Simulation summary

an isolated slab with 8 metal-atom layers built from bulk P42/nmc HfO2 in the (112) orientation (Miller indices referred to a 3.6 × 3.6 × 5.2 Å cell, 1 H2O adsorbed per 36 Å² surface cell on each side) was studied in r2SCAN+rVV10 (remark: not checked against measurements; it may have no barrier to the lower form; sensitive to the arrangement of H; only metastable), where its magnitude of the vacuum-level step across the film equals 0.01 eV.